CoMoBr3Cl2 [P-1]; r2SCAN+rVV10; volume per atom: 25 Å³/atom
TaVRe2 [Fm-3m]; r2SCAN; magnetization M: 0.0 μB per atom
SrCa2Br6 [R-3, no. 148]; r2SCAN+rVV10; density: 3.55 g/cc; energy above the convex hull of competing phases: 25 meV/atom; atomisation energy per atom: 4.00 eV/atom
Rb4CoO2F3 [P4/nmm, no. 129]; r2SCAN; formation energy per atom: -2.3 eV/atom